Formula, Space group, System, Method, Remark, Result
tetragonal Ni9 Ti2 Zn1, P4/mmm, "neutral Ni_Zn, cell size N_atoms = 48", GGA-PBEsol, doubtful, density of states within about 0.4 eV of the Fermi level 0.882 states/eV per atom; net spin moment of the cell 5.504 μB; largest spin moment on one atom 0.729 μB
tetragonal YC2, I4/mmm, -, PBEsol+SOC, -, density of states within about 0.4 eV of the Fermi level 0.260 states/eV per atom
rhombohedral Al1 C1 Ti2, R3m, -, GGA-PBEsol, -, density of states within about 0.4 eV of the Fermi level 0.435 states/eV per atom
tetragonal Ga2 La2 Sn1, P4/mbm, "neutral V_Sn, cell size N_atoms = 30", HSE, -, density of states within about 0.4 eV of the Fermi level 0.519 states/eV per atom